Crystal & Symmetry & Functional & Magnetic moment [μB per atom] \\
\hline
K2NHS2O6 (dipotassium imidodisulfonate) & C2/c & r²SCAN & 0.0 \\